Simulation summary

CaAlSiO4(OH) (space group P212121, #19) / DFT-r2SCAN / rms vibrational amplitude of calcium along a single axis at T = 0 K 0.045 Å / rms vibrational amplitude of aluminum along a single axis at T = 0 K 0.044 Å / rms vibrational amplitude of hydrogen along a single axis at T = 0 K 0.114 Å / rms vibrational amplitude of silicon along a single axis at T = 0 K 0.039 Å / rms vibrational amplitude of oxygen along a single axis at T = 0 K 0.052 Å
orthorhombic perovskite sodium iron trifluoride / r²SCAN+U / rms vibrational amplitude of sodium along a single axis at T = 0 K 0.070 Å / rms vibrational amplitude of iron along a single axis at T = 0 K 0.043 Å / rms vibrational amplitude of fluorine along a single axis at T = 0 K 0.069 Å
CaLaO(BO3) (space group Pnma) / DFT-r2SCAN / rms vibrational amplitude of calcium along a single axis at T = 0 K 0.050 Å / rms vibrational amplitude of lanthanum along a single axis at T = 0 K 0.033 Å / rms vibrational amplitude of boron along a single axis at T = 0 K 0.055 Å / rms vibrational amplitude of oxygen along a single axis at T = 0 K 0.061 Å
cadmium metavanadate (space group C2/m, #12) / DFT-r2SCAN / rms vibrational amplitude of cadmium along a single axis at T = 0 K 0.040 Å / rms vibrational amplitude of vanadium along a single axis at T = 0 K 0.039 Å / rms vibrational amplitude of oxygen along a single axis at T = 0 K 0.064 Å